cubic Ca3 Ge4 Ir4 (space group #217) / r2SCAN / mass per unit volume 8.98 g/cm³ / decomposition energy (negative if stable) 0 meV atom⁻¹ / cohesive energy 5.31 eV per atom / DOS(E_F) 0.60 per eV per atom
K3BiAs6Se12 (space group P-3) / r2SCAN+rVV10 / mass per unit volume 4.56 g/cm³ / decomposition energy (negative if stable) -14 meV atom⁻¹ / cohesive energy 3.05 eV per atom
orthorhombic Ca5 N5 V1 (space group #57) / r2SCAN / mass per unit volume 3.18 g/cm³ / decomposition energy (negative if stable) -81 meV atom⁻¹ / cohesive energy 4.83 eV per atom
rhombohedral Bi2 Ca1 Se4 (space group #166) / r2SCAN+rVV10 / mass per unit volume 6.49 g/cm³ / decomposition energy (negative if stable) 19 meV atom⁻¹ / cohesive energy 3.55 eV per atom
triclinic PZT 75/25 (Pb₄Zr₃TiO₁₂) (space group #1) / r2SCAN / mass per unit volume 7.94 g/cm³ / decomposition energy (negative if stable) 33 meV atom⁻¹ / cohesive energy 6.00 eV per atom
rhombohedral Bi10 O27 Sr8 (space group #148) / r2SCAN / mass per unit volume 7.49 g/cm³ / decomposition energy (negative if stable) 120 meV atom⁻¹ / cohesive energy 4.33 eV per atom
monoclinic Ba1 Mg5 O6 (space group #12) / r2SCAN / mass per unit volume 4.28 g/cm³ / decomposition energy (negative if stable) 285 meV atom⁻¹ / cohesive energy 4.95 eV per atom
Bi12WO20 (space group I23) / r2SCAN / mass per unit volume 8.88 g/cm³ / decomposition energy (negative if stable) 64 meV atom⁻¹ / cohesive energy 4.14 eV per atom / DOS(E_F) 0.18 per eV per atom
tetragonal Hf3 Te2 (space group #139) / r2SCAN+D4 / mass per unit volume 10.43 g/cm³ / decomposition energy (negative if stable) -35 meV atom⁻¹ / DOS(E_F) 0.37 per eV per atom
monoclinic Li5 O4 Sc1 (space group #10) / r2SCAN / mass per unit volume 2.72 g/cm³ / decomposition energy (negative if stable) 28 meV atom⁻¹ / cohesive energy 4.78 eV per atom
tetragonal barium titanate / r2SCAN / mass per unit volume 5.97 g/cm³ / decomposition energy (negative if stable) -39 meV atom⁻¹ / cohesive energy 6.46 eV per atom [experimental value: density 6.02 g/cm³ (300 K)]
spinel zinc thioaluminate / rev-vdW-DF2 / mass per unit volume 3.25 g/cm³ / decomposition energy (negative if stable) -39 meV atom⁻¹ [experimental value: density 3.3 g/cm³ (spinel)]